formula; system; theory; remark; result
surface dissociation step H₂(ad) → 2 H(ad) on molybdenum(321) with a pre-existing iodine coverage of 6.3 atoms per nm²; 1.11 nm² cell; rev-vdW-DF2; "getting through the layer probably has a higher barrier; the saddle is mainly another motion than the bond's breaking"; "H-H distance in the transition state (breaking bond) 0.88 Å; magnitude of the transition state's imaginary frequency (rigid slab) 199 cm-1; net Bader charge on the adsorbate in the transition state -0.17 e; zero-point correction to the forward barrier 0.06 eV"
the reaction NH3* + F* → NH2* + HF* on Ni/Si-terminated NiSi(010) (axes b < a < c); -; harmonic transition-state theory on RPBE//rev-vdW-DF2; -; "log10 of the forward rate constant in s⁻¹ (200 °C, per site at unit coverages) -0.2; log10 of the forward rate constant in s⁻¹ (300 °C, per site at unit coverages) 2.4; log10 of the forward rate constant in s⁻¹ (400 °C, per site at unit coverages) 4.3; log10 of the backward rate constant in s⁻¹ (300 °C, per site at unit coverages) 13.1"
pristine (1̄11) facet of m-ZrO₂; "N atom (bonded to H, C and Si, and to Zr of the surface; donating an H bond to O) of intact adsorbed SiH2(NHtBu)2, coverage 0.75 per nm²"; PBEsol ΔSCF on r2SCAN+rVV10 geometries; its lab check passed, but had no case like this; core-level N 1s binding energy (from the vacuum level of the adsorbate-free surface, calibrated to one measured line) 403.25 eV
clean β-Ga₂O₃(010) slab; ordered monolayer of the phosphonic acid C12H27O3P (R-PO(OH)2 → RPO3H* + H*, R = dodecyl, H* on a surface anion); rev-vdW-DF2; "this kind of calculation missed its lab check; at one density or more, protons moved, so the layer isn't quite the equation's product; at one density or more, includes a rearrangement of the surface"; packing density with the lowest energy per molecule (out of 1.46, 2.91 and 4.37) 1.46 molecules/nm²